Task: estimate the HSE result for C on N's site next to C on N's site in wurtzite AlN (P63mc) (charge -1, spin 1/2, about Cs symmetry, nucleus: Al with 3 N at 1.90 to 1.91 Å and 1 C at 1.96 Å, 4.71 Å from the atom with the most spin) (remark: the sign means little, as η is near 1).
Answer: ²⁷Al quadrupolar coupling constant 1.36 MHz and quadrupole asymmetry parameter 0.94

Task: estimate the r²SCAN result for migration of the sulfur interstitial in cubic Al2Pt (Fm-3m) (highest transition state on the 3D diffusion pathway, S neighbors Pt ×1 and Al ×6, host Pt moved off-lattice, with S dislodging one Pt and taking its place in the equilibrium geometry).
Answer: net Bader charge of sulfur -1.36 e and QTAIM atomic basin volume of S 22.5 Å3

Q: What does HSE06//r2SCAN+rVV10 give for the reaction H(surface) + HCl(g) → Cl(surface) + H2(g) on Cl-for-H exchanged 4H-SiC(0001) (3.1 per nm²) starting from one H on every top Si (periodic surface cell, 0.98 nm² in area) (remark: r2SCAN+rVV10 missed its lab check on metals; on the hexagonally stacked one of this polytype's two terraces)?
A: The average reaction energy from zero to this coverage is -0.72 eV and the coverage-averaged reaction energy, 1.0 nm⁻² → this coverage is -0.72 eV.

Task: estimate the r2SCAN molecular dynamics result for the recoil ejection of TiH from the surface of initially bare TiN(100), then modified (added H: 8.4 per nm²) (kick along the outward normal to the group TiH as a whole, which has 4 Ti-N and 1 Ti-H bonds to the surface and whose Ti lies 2.78 Å below the highest atom, 0.71 nm² cell at 0 K, one trajectory after a recoil of 8.8 eV).
Answer: sphere-integrated magnetic moment on the TiH fragment after 108.99 fs 2.08 μB, sphere-integrated magnetic moment on the TiH fragment after 138.99 fs 2.09 μB, sphere-integrated magnetic moment on the TiH fragment after 174.99 fs 2.10 μB and sphere-integrated magnetic moment on the TiH fragment after 216.99 fs 2.09 μB

Task: estimate the rev-vdW-DF2 on r2SCAN+rVV10 geometries result for the reaction P-O + CH3OH → P-OCH3 + H-O of one molecule with one P-O bond in B- and P-doped silica glass with B:P:Si = 3:2:14 (simulated as Si28B6P4O75) (single reaction site chosen for low E_product, 1.57 Å bond, first shell of attacked P: 4 O, of leaving O: 1 P and 1 Si, θ(P–O–Si) = 151°) (remark: not checked against measurements; the glass is a bond-switching model).
Answer: reactant complex energy with respect to the isolated molecule and the empty glass -0.52 eV

Q: What does r2SCAN on HSE06 geometries give for Sr on Ga's site in β-Ga2O3 (C2/m) (charge +2, spin 3/2, on the Ga site with 6 O at a mean 2.00 Å, about Cs symmetry, nucleus: Ga with 4 O at 1.81 to 1.88 Å, 1.88 Å from the atom with the most spin, mean of 2 alike) (remark: a lower, rearranged state exists; a state with opposed spins is lower; the ground state is unsure)?
A: The ⁶⁹Ga quadrupolar coupling constant C_Q is 20.9 MHz and the net spin within the atom's Voronoi cell is -0.004 electrons.

Q: What does LAK on r2SCAN geometries give for AlP (F-43m) with Si on 1.56% of the Al sites (3.8×10²⁰ cm⁻³) (periodic array of neutral dopants, at the undoped r2SCAN lattice, no spin-orbit coupling) (remark: the same calculation in HSE06 missed its lab check)?
A: The Fermi level position above the VBM is 2.565 eV, the m*_e,opt is 0.439 m₀ and the bare free-carrier plasmon energy is 1.09 eV.

Task: estimate the LAK on r2SCAN geometries result for an O atom (bonded to 2 In and 2 Ga; 2.60 Å from the defect) at an O vacancy with one H 5.5 Å away (charge +1; as H on metal; the missing O was bonded to 1 In and 2 Ga; the metals nearest to the vacant site are Ga at 1.8 Å, Ga at 2.1 Å, In at 2.3 Å, Ga at 2.8 Å and Ga at 3.3 Å) in amorphous In-Ga-Zn-O (In:Ga:Zn = 2:3:1) (remark: such values missed their lab check; a learned potential made the glass; the sign means little, as η is near 1).
Answer: electric quadrupole coupling constant C_Q of the O-17 nucleus 3.39 MHz

Task: estimate the rev-vdW-DF2 result for the reaction Ru(tmm)(CO)3* → Ru(tmm)(CO)2* + CO* on Ru(10-15) precovered with 2.4 tmm per nm² (1.69 nm² cell, tmm: trimethylenemethane) (remark: this method missed its lab check on clean surfaces' barriers).
Answer: E_a,app (from the gas-phase reactant) -3.23 eV

Task: estimate the HISS result for interstitial hydrogen in amorphous indium tin oxide (In:Sn = 5:1) (site-averaged, E_F at the CBM, relative to ½H2) (remark: a learned potential made the glass; not checked against measurements; some of its traps are shallow in r2SCAN, and may ionise in a larger cell).
Answer: E_f (q = -1) 0.70 eV

Q: What does ωB97M-V/SMD//B3LYP-D4 with no outer waters give for the aqueous conversion of [Cu(H2O2)(O2)(H2O)4]⁺ (octahedral, triplet, ligand bound by 1 O and 1 OH, protonated at O and coordinated O) to [Cu(H2O2)(O2)(H2O)3]⁺ (square pyramidal, triplet, ligand bound by 1 O and 1 OH, protonated at O and coordinated O) (balanced by liquid water; ligand, in any protonation state: peroxide) (remark: not checked against measurements; a ligand is largely a radical, so the oxidation state is only formal)?
A: The standard Gibbs free energy change at 25 °C is 6.5 kJ/mol.

Q: What does HSE06-D3//r2SCAN+rVV10 give for NH2 on the fully Si–F terminated Si(111) surface (coverage 0.87 × 10¹⁴ cm⁻², molecular state) (remark: not checked against measurements; an idealized termination)?
A: The binding energy to the surface (negative if bound) is -1.79 eV.

Q: What does DD-r2SCAN give for the vacancy-cadmium pair (VGa–CdGa) in wurtzite GaN (N↑ − N↓ equivalent to 3 μB at q = -1 and 2 μB at q = -2) (remark: the spin is unsure; the pair isn't bound at some charges; such values missed their lab check)?
A: The full width at half maximum of the emission band at 0 K for electron capture at charge -1 is 0.38 eV and the photoluminescence linewidth at 0 K for recombination of a valence-band hole with the defect in charge state -2 is 0.35 eV.

Task: estimate the rev-vdW-DF2//r2SCAN+rVV10 result for CH4 adsorption on the pristine 2×1 diamond(100) surface with symmetric dimers (coverage 0.99 × 10¹⁴ cm⁻², molecular state) (remark: the same calculation in r2SCAN+rVV10 missed its lab check).
Answer: binding energy to the surface (negative if bound) -0.14 eV

Q: What does r²SCAN give for a palladium atom occupying a gallium lattice site (PdGa) in CuAu-type GaInAs2 (ordered model with indium and gallium on alternate (001) planes (actual alloy mostly disordered), defect charge -1) (remark: such values missed their lab check; one k-point can split like atoms by about 0.3 eV)?
A: The initial-state As 3d core-level binding energy shift relative to the pristine crystal, averaged over 2 atoms at 2.4 Å from the defect center (lower value of 2 inequivalent site types at that distance) is -0.27 eV, the initial-state ΔE_B(As 3d) w.r.t. perfect crystal (one atom at r = 2.4 Å from defect center, higher-valued of 2 site types at this r) is -0.19 eV, the As 3d E_B(defective) − E_B(pristine) in the initial-state picture for an atom 2.5 Å from the defect centre is -0.34 eV and the As 3d E_B(defective) − E_B(pristine) in the initial-state picture for an atom 4.9 Å from the defect centre is -0.23 eV.

Task: estimate the r²SCAN result for an O atom (bonded to 2 Ga and 1 Zn at 1.83 to 1.96 Å) in amorphous Ga-Zn-O with Ga:Zn = 1:1 (undefected host, quenched structure no. 3) (remark: such values missed their lab check; a learned potential made the glass).
Answer: electric quadrupole coupling constant C_Q of the O-17 nucleus 5.38 MHz and η (EFG) 0.67

Q: What does LAK on r2SCAN geometries give for an O atom (bonded to 2 In and 1 Zn; 2.59 Å from the defect) at interstitial H (charge -1; as a hydroxyl; nearest metals Zn at 2.5 Å, In at 2.6 Å, In at 2.6 Å, Ga at 2.6 Å and In at 2.9 Å) in amorphous In-Ga-Zn-O (In:Ga:Zn = 3:1:1) (remark: such values missed their lab check; a learned potential made the glass; metals trap two of the electrons, and in HSE06 such forms are almost never as stable as charge +1; includes a lasting rearrangement of the glass)?
A: The electric quadrupole coupling constant C_Q of the O-17 nucleus is 3.17 MHz.

Q: What does ωB97X-D3(BJ) give for the product complex for the gas-phase protonolysis reaction Ta(CH3O)5 + HCOOH → Ta(CH3O)4(HCOO) + CH3OH (in the singlet electronic state)?
A: The Ta-O internuclear distance for the bond broken in going from reactants to products is 2.25 Å, the Mayer bond order of the reaction's scissile Ta–O bond is 0.40, the H-O internuclear distance for the bond broken in going from reactants to products is 1.56 Å, the Mayer bond order of the reaction's scissile H–O bond is 0.21, the Ta–O distance (bond formed in the reaction) is 2.13 Å and the Mayer bond order of the Ta–O bond formed in the reaction is 0.59.

Task: estimate the r2SCAN on r2SCAN+rVV10 geometries result for a Ru atom (bonded to 4 O) of intact adsorbed RuO4 on Si0.5Ge0.5(100)(2×1) surface with one chlorine atom bonded to each end of every dimer (adsorbate coverage of 0.82 per nm²) (remark: one random arrangement of the alloy; at best metastable, as a reacted form is lower; a bond of the surface opens).
Answer: ground-state partial charge on Ru from Bader analysis 1.89 e

Task: estimate the r²SCAN result for an O atom (bonded to 2 In, 1 Ga and 1 Zn; to 2 In and 1 Ga without the defect; 2.00 Å from the defect) at an O vacancy (charge +2; the missing O was bonded to 2 In, 1 Ga and 1 Zn; nearest metals Ga at 1.6 Å, Zn at 2.1 Å, In at 2.6 Å, In at 2.8 Å and Zn at 3.4 Å) in amorphous In-Ga-Zn oxide (In:Ga:Zn = 2:1:2) (remark: not checked against measurements; a learned potential made the glass; without the cell's charged background, about 0.2 eV higher per unit of positive charge; with the core hole its sign may differ).
Answer: initial-state ΔBE(O 1s) vs. the O mean in the defect-free film 0.50 eV and initial-state O 1s core-level shift (CLS) from the same atom's binding energy in the pristine structure 0.49 eV

Q: What does transition-state theory with Eckart tunneling on ωB97M-V//ωB97X-D3(BJ) give for the gas-phase abstraction Ti(CH3)2Cp2 + O → Ti(CH2)(CH3)Cp2 + OH (remark: not checked against measurements)?
A: The log10 k at 100 °C (high-pressure limit, k in cm³ molecule⁻¹ s⁻¹) is -11.7, the log10 k at 200 °C (high-pressure limit, k in cm³ molecule⁻¹ s⁻¹) is -11.8, the log10 k at 300 °C (high-pressure limit, k in cm³ molecule⁻¹ s⁻¹) is -11.8 and the log10 k at 400 °C (high-pressure limit, k in cm³ molecule⁻¹ s⁻¹) is -11.8.

Q: What does r²SCAN give for F on O's site next to Hf on Zr's site in monoclinic ZrO2 (P21/c) (charge +1, on the O site with 3 Zr at 2.05 to 2.16 Å)?
A: The mean Bader charge on 2 O atoms at 3.1 Å from the defect centre is -1.30 e, the atoms-in-molecules (AIM) charge of one zirconium atom 3.2 Å from the defect's center is 2.68 e, the O QTAIM charge (single atom, 3.3 Å from the defect centre, lower-valued of 2 site types there) is -1.36 e, the partial charge q from Bader analysis of one O atom 3.3 Å away from the defect center, the higher in signed value of 2 types there is -1.30 e, the atoms-in-molecules (AIM) charge of one oxygen atom 3.5 Å from the defect's center is -1.36 e and the atoms-in-molecules (AIM) charge of one oxygen atom 4.2 Å from the defect's center is -1.36 e.

Q: What does r2SCAN on HSE06 geometries give for the fluorine-fluorine pair (FO–FO) in periclase (MgO) (charge +1, spin 1/2, about D2h symmetry, nucleus: Mg with 4 O at 2.02 to 2.09 Å, with the most spin, mean of 2 alike) (remark: this charge is never the stable one; the isotropic part lacks core polarization)?
A: The ²⁵Mg Fermi contact term a_iso is -72.0 MHz and the ²⁵Mg axial hyperfine parameter b (A∥ = a + 2b) is -2.34 MHz.

Task: estimate the RPBE result for Ni_Al at the Al-terminated θ-CuAl2(001)/O-terminated α-quartz SiO2(0001) coincidence interface (1 solute per 1.08 nm², 3:5 surface unit cell match, twist angle 15°, SiO2 strain 3.5% and -0.4%) (remark: the same calculation in r2SCAN missed its lab check; an idealized interface, with no sites tried inside the SiO2; the partner has distorted; may depend strongly on the coverage; the conductor would break within itself first; the fracture surfaces are metastable; the bare oxygen-rich face may have a lower form).
Answer: change in Griffith work of interfacial separation per solute atom (Rice-Wang, negative if embrittling), solute on the CuAl2 fracture surface 0.48 eV

Task: estimate the optB88-vdW//rev-vdW-DF2 result for MeCp-covered Ir(100) (slab area 1.86 × 10⁻¹⁴ cm² per cell) (remark: not checked against measurements; a forced packing, past saturation).
Answer: average formation energy per adsorbate at a coverage of 3.2 nm⁻², relative to gas-phase CH4 and H2 4.37 eV

Task: estimate the HSE result for Ca on Hf's site next to interstitial Cu in monoclinic HfO2 (P21/c) (charge +2, spin 1/2, about C1 symmetry, nucleus: O with 2 Hf at 2.07 to 2.10 Å, 1 O at 2.30 Å and 1 Ca at 2.37 Å, with the most spin).
Answer: p-orbital spin population in the atom's PAW sphere 0.453 electrons

Q: What does HSE06 on r2SCAN geometries give for an O atom (bonded to 3 In and 1 Zn; 2.83 Å from the defect) at an O vacancy (charge 0; the missing O was bonded to 2 In, 1 Ga and 1 Zn; nearest metals Zn at 1.7 Å, Ga at 1.7 Å, In at 2.4 Å, In at 2.4 Å and Ga at 3.3 Å) in amorphous In-Ga-Zn-O (In:Ga:Zn = 4:1:1) (remark: such values missed their lab check; a learned potential made the glass)?
A: The electric quadrupole coupling constant C_Q of the O-17 nucleus is 4.33 MHz.

Q: What does optB88-vdW//rev-vdW-DF2 give for SiI adsorbed on Si-terminated NiSi2(111) precovered with 15.6 Si per nm² (1.15 nm² cell) (remark: the same calculation in rev-vdW-DF2 missed its lab check on clean surfaces; the surface itself rearranges)?
A: The E_form (ref. SiH4(g), HI(g), H2(g)) is -0.83 eV and the change in adsorbate binding energy from the clean surface (positive = weakened, negative = strengthened) is 0.25 eV.

Q: What does HSE06-D3(BJ)//r2SCAN+rVV10 give for the reaction Hf(CH3)* + 3 F* → Hf vacancy + HfF3(CH3)(g) at a top Hf atom (originally bonded to 6 F) on HfF4(-111) (1.78 nm² cell) (remark: not checked against measurements)?
A: The desorption energy of the etching product is 2.67 eV.

Task: estimate the PW6B95-D3(BJ)//ωB97X-D3(BJ) result for the oxidative addition reaction PtCl2(CO) + GeH4 → PtH(GeH3)Cl2(CO) in the gas phase (remark: the same calculation in ωB97M-V missed its lab check on transition metals' reaction enthalpies; a species has a lower, rearranged form; the bond is only partly broken in the product).
Answer: enthalpy change of the reaction at 298 K -116.4 kJ/mol

Q: What does r2SCAN ΔSCF on HSE06 geometries give for an O atom (bonded to 1 H at 0.97 Å, 1 Al at 2.08 Å, 1 Zn at 2.08 Å and 1 Ga at 2.12 Å; bonded to the added H; 0.6 Å into the amorphous In3GaZn2O8 from the interface) at Ti on In's site with added H (charge +2; 1.9 Å into the amorphous In3GaZn2O8 from the interface) in a stack of amorphous Al2O3 on amorphous In3GaZn2O8 (remark: atoms' shifts narrowly missed their lab check; one small model of the interface)?
A: The O 1s CLS vs. the same atom with the defect absent is 2.35 eV.

Task: estimate the LC-ωPBE-D3(BJ)/SMD//B3LYP-D4 result for aqueous Si-N acid hydrolysis of Si(NH2)3-NH2 (SiN cluster model) with H3O⁺ (4 extra explicit H2O, [etchant] = 1 M, associative pathway) (remark: this method missed its lab check).
Answer: ΔG_PC relative to isolated reactants (T = 25 °C) -136.9 kJ/mol